First-principles data

Q: What does GGA-PBEsol give for Li₂YSbSe₄ (P2/m) (remark: doubtful)?
A: The mean electron effective mass is 0.33 m_e.

Task: estimate the GGA-PBEsol result for K4Pt2Se3S (C2).
Answer: mean electron effective mass 0.55 m_e

Task: estimate the HSE result for RbSnH (Ama2).
Answer: mean electron effective mass 0.18 m_e

Task: estimate the HSE result for LiAuSi2 (P-6m2) (remark: doubtful: the gap is so narrow that the bands may be inverted).
Answer: mean electron effective mass 0.35 m_e

Task: estimate the optB88-vdW result for MoSeTe (Pm) (remark: doubtful).
Answer: mean electron effective mass 0.78 m_e

Task: estimate the GGA-PBEsol result for Co2SbAsS2 (P21).
Answer: mean electron effective mass 1.89 m_e

Q: What does r²SCAN+D3(BJ) give for LiZn₂InO₄ (I4̄2m)?
A: The mean electron effective mass is 0.26 m_e.

Task: estimate the r²SCAN+D3(BJ) result for BiGaO3 (R-3).
Answer: mean electron effective mass 0.95 m_e

Q: What does GGA-PBEsol give for Ba₂Al₃GaO₈ (P1)?
A: The mean electron effective mass is 0.41 m_e.

Q: What does EV93 give for PdTeO₄ (C2/c)?
A: The mean electron effective mass is 2.44 m_e.

Q: What does HSE give for Be₃Hg₂SSe₄ (R3m)?
A: The mean electron effective mass is 0.15 m_e.

Q: What does GGA-PBEsol give for Rb2MgZnF6 (Fm-3m)?
A: The mean electron effective mass is 0.49 m_e.

Task: estimate the GGA-PBEsol result for RbKAuP (P2₁/m).
Answer: mean electron effective mass 0.28 m_e

Q: What does BLYP give for Sn₄S₇Te (R3m)?
A: The mean electron effective mass is 0.44 m_e.

Task: estimate the N12 result for AuCd₂AlSe₄ (I4̄2m).
Answer: mean electron effective mass 0.05 m_e

Task: estimate the SCAN result for Rb₂Ca₂SbBi (P4mm).
Answer: mean electron effective mass 0.21 m_e

Q: What does r²SCAN give for CdZn₃Se₂Te₂ (R3m)?
A: The mean electron effective mass is 0.11 m_e.

Q: What does r²SCAN-L give for Ge₄SeS₃ (Pm) (remark: doubtful)?
A: The mean electron effective mass is 0.32 m_e.

Task: estimate the TASK result for KLiTe (P6̄m2).
Answer: mean electron effective mass 0.70 m_e

Task: estimate the r²SCAN result for KLi₂LaP₂ (P3̄m1).
Answer: mean electron effective mass 0.90 m_e

Q: What does GGA-PBEsol give for MgHg₂Be₂ZnS₆ (Cm)?
A: The mean electron effective mass is 0.21 m_e.

Q: What does AK13 give for In₃Ga₂N₅ (I4̄m2)?
A: The mean electron effective mass is 0.10 m_e.

Q: What does r²SCAN give for Zn3CdSSeTe2 (Cm)?
A: The mean electron effective mass is 0.13 m_e.

Q: What does HSE12s give for AcLaTl₂Se₂S₂ (P2/m) (remark: doubtful)?
A: The mean electron effective mass is 0.96 m_e.